Simulation summary

At the DFT (r2SCAN) level, Mg3 O8 V2 Zn1 (R-3m) (uniaxially strained by +1.2% along [0001]) shows a largest spin moment on one atom of 1.036 μB, an energy relative to the unstrained cell of 1.042 meV/atom and a uniaxial stress, positive in tension of 2.880 GPa.